First-principles data

Calculations on Ga₅Rh₂Ca [Immm] with DFT-r2SCAN yield an average Bader volume of Ca of 14.4 Å³, an average Bader volume of Rh of 21.5 Å³ and an average Bader volume of Ga of 16.8 Å³.
Calculations on BaAuSbTe3 [P21/m] with r2SCAN+rVV10 yield an average electron effective mass of 0.28 m_e.
Calculations on YMgSi [Pnma] with DFT-r2SCAN yield an average Bader volume of Y of 17.7 Å³, an average Bader volume of Mg of 7.2 Å³ and an average Bader volume of Si of 39.8 Å³.
Calculations on C₁₀H₄O₉Sr₂ [C2/c] with r2SCAN+rVV10 yield a B/G ratio of 2.55, a longitudinal sound velocity of 5.64 km/s, a shear wave velocity of 2.86 km/s, a mean acoustic wave velocity of 3.21 km/s, a Debye temperature (ΘD) of 436 K and a minimum lattice thermal conductivity of 1.3 W m⁻¹ K⁻¹.
Calculations on C₁₂H₁₁NO₃S₂ [P2₁] with r2SCAN+rVV10 yield an E_above_hull of 282 meV/atom, a cohesive energy of 4.88 eV per atom and a density of 1.47 g/cm^3.
With DFT-r2SCAN, we obtain for Ir₆NiW₅ [Immm] a volume of 14.5 A^3/atom.
With DFT-r2SCAN, we obtain for Rh₃HfGe₂ [P6₃/mmc] (remark: metallic, and in good metals electrons carry most of the heat) a B/G ratio of 2.72, a longitudinal sound velocity of 5.17 km/s, a shear wave velocity of 2.57 km/s, a mean acoustic wave velocity of 2.88 km/s, a Debye temperature (ΘD) of 347 K and a minimum lattice thermal conductivity of 0.94 W m⁻¹ K⁻¹.
With r2SCAN+rVV10, we obtain for TmBi [Fm-3m] a density of states at the Fermi level of 0.11 per eV per atom.
With r2SCAN+rVV10, we obtain for BiCs₂Br₅ [Pnma] an occupied Br 4p band centre relative to the VBM of -1.11 eV.
Calculations on GaMn₆HfGe₅ [P6mm] with DFT-r2SCAN (remark: metallic, and in good metals electrons carry most of the heat) yield a B/G ratio of 1.48, a longitudinal sound velocity of 5.67 km/s, a shear wave velocity of 3.38 km/s, a mean acoustic wave velocity of 3.74 km/s, a Debye temperature (ΘD) of 461 K and a minimum lattice thermal conductivity of 1.2 W m⁻¹ K⁻¹.
Calculations on Ru₅Y₂B₄ [Fmmm] with DFT-r2SCAN yield an electric field gradient Vzz at Y of -9.29 ×10²¹ V/m², an electric field gradient asymmetry η at the yttrium nucleus of 0.40, an electric field gradient Vzz at B of 0.99 ×10²¹ V/m², an electric field gradient asymmetry η at the boron nucleus of 0.43, an unsigned quadrupole coupling constant (QCC) of B of 0.970 MHz and a frequency of the uppermost B NQR line of 0.500 MHz.
With r2SCAN+rVV10, we obtain for Ba₃Te₂F₂ [C2/m] an enthalpy of formation of -2.95 eV per atom.
Calculations on Ga₂RuSc₅ [Pbam] with DFT-r2SCAN yield a Sc 3d PDOS per atom integrated over occupied states of 1.8, a centroid of the occupied Sc 3d PDOS (EF = 0) of -1.60 eV, a Ru 4d PDOS per atom integrated over occupied states of 7.6, a centroid of the occupied Ru 4d PDOS (EF = 0) of -2.24 eV, a Ga 4s PDOS per atom integrated over occupied states of 1.3 and a centroid of the occupied Ga 4s PDOS (EF = 0) of -6.43 eV.
With r2SCAN+rVV10, we obtain for C₈H₁₅NO₆ [P1] an enthalpy of formation of -0.57 eV per atom.
With r2SCAN+rVV10, we obtain for Au₂Sr₂SbP [P6̄m2] an Au 5d PDOS per atom integrated over occupied states of 9.7, a centroid of the occupied Au 5d PDOS (EF = 0) of -5.51 eV, a Sb 5s PDOS per atom integrated over occupied states of 1.7, a centroid of the occupied Sb 5s PDOS (EF = 0) of -10.24 eV, a Sb 5p PDOS per atom integrated over occupied states of 4.4 and a centroid of the occupied Sb 5p PDOS (EF = 0) of -3.33 eV.
Calculations on InAu₄Sc₃ [P4/mmm] with DFT-r2SCAN yield a volume of 19.3 A^3/atom.
Calculations on NaBiSi2O6 [C2/c] with r2SCAN shifted to the HSE06 gap+SOC yield a refractive index at 589 nm in a direction 32° from the a axis of 1.81, an index of refraction along b at a wavelength of 589 nm of 1.82 and a refractive index at 589 nm at 46° to the c axis of 1.93.
With r2SCAN+U, we obtain for Cu2MnO5 [C2/m] an enthalpy of formation of -0.90 eV per atom.
With DFT-r2SCAN, we obtain for Pb₄O₈BP [P2₁/c] an average partial charge on lead by Bader partitioning of 1.41 e, an average partial charge on boron by Bader partitioning of 2.40 e, an average partial charge on phosphorus by Bader partitioning of 3.84 e and an average partial charge on oxygen by Bader partitioning of -1.49 e.
With r2SCAN+rVV10, we obtain for CH₄EuNaO₇P₂ [P2₁/c] a Eu atomic magnetic moment μ(Eu) of 5.95 μB.
Calculations on TlRb₂Br₅ [I4mm] with DFT-r2SCAN yield a band gap Eg neglecting spin-orbit coupling (r2SCAN) of 1.53 eV.
With r2SCAN+rVV10, we obtain for Cs2BH4 [P21/m] an electric field gradient Vzz at B of 0.01 ×10²¹ V/m².
Calculations on C₆H₁₀BaNiO₁₁ [Cc] with r2SCAN+U+rVV10 yield an enthalpy of formation of -1.19 eV per atom.
Calculations on Pt₄Y₂Ge₃Si [P4̄m2] with DFT-r2SCAN yield an ε′(633 nm) of -1.0 and an imaginary part of the dielectric constant at a wavelength of 633 nm of 13.
With DFT-r2SCAN, we obtain for K₂ZrB₂O₆ [R3̄m] an electron DOS effective mass of 1.2 m_e, an effective density of states for electrons at T = 300 K of 3.2e+19 cm^-3, an energy separation between the two lowest conduction bands of 0.70 eV, a hole effective mass mp* of 1.8 m_e, a hole DOS effective mass of 2.8 m_e and an effective density of states at the valence band edge at 300 K of 1.2e+20 cm^-3.
Calculations on Bi₄Ag₄Ca₃ [Immm] with r2SCAN+rVV10 yield an ωp of 2.83 eV, a √⟨v_F²⟩ of 6.09 ×10⁵ m/s, a resistivity–mean free path product (ρλ) of 39.2 ×10⁻¹⁶ Ω m², a plasma frequency along the direction where it is lowest of 1.76 eV, a maximum plasma energy ħω_p of 3.52 eV and a ρλ product along the best axis of 27.1 ×10⁻¹⁶ Ω m².
With r2SCAN+rVV10 shifted to the HSE06 gap, we obtain for Cu₂Ba₃K₂Sb₂S₁₀ [C2/m] a calculated absorption onset relative to the band gap of 0.09 eV, a photon energy at which the direct absorption coefficient reaches 10 μm⁻¹ of 2.75 eV, an α_dir(589 nm) of 0.00 per μm and an ideal PCE at 0.5 μm absorber thickness (direct transitions only) of 14.9 %.
Calculations on SrKP [Pnma] with r2SCAN+rVV10 yield a volume of 33.5 A^3/atom.
Calculations on SnZn₄Pt₁₅ [P4/mmm] with DFT-r2SCAN yield a bare Drude plasma energy of 4.26 eV, a lowest bare plasma energy over all polarisations of 3.05 eV, an energy of the lowest plasmon mode of 23.94 eV, a quasi-static Q_LSPR (−ε1/ε2) at 633 nm of 0.16, a solar absorptance at zero transmittance of 34 % and a visible light transmission (VLT) through a 10 nm film of 14 %.
With DFT-r2SCAN, we obtain for In₆Ag₃Sr [P2₁/m] a strontium 4d density of states at the Fermi energy per eV per strontium atom of 0.35, a silver 4d density of states at the Fermi energy per eV per silver atom of 0.046, an indium 5s density of states at the Fermi energy per eV per indium atom of 0.090 and an indium 5p density of states at the Fermi energy per eV per indium atom of 0.32.
Calculations on UY₂Tl₂Te₆ [C2/m] with DFT-HSE06 yield a calculated smallest direct gap of 1.47 eV.
Calculations on UCuKTe₃ [Cmcm] with r2SCAN+rVV10 yield an average partial charge on potassium by Bader partitioning of 0.81 e, an average partial charge on copper by Bader partitioning of 0.15 e, an average partial charge on uranium by Bader partitioning of 1.77 e and an average partial charge on tellurium by Bader partitioning of -0.91 e.